Calculated properties

an O vacancy with added H near the interface of amorphous La2O3 on amorphous SiO2, 0.5 Å into the amorphous La2O3 from interface 1 / r²SCAN (remark: one site in one model; not checked against measurements) / energy to release H to an interstitial site 3.5 Å into amorphous SiO2, Fermi level at mid-gap of amorphous La2O3 1.28 eV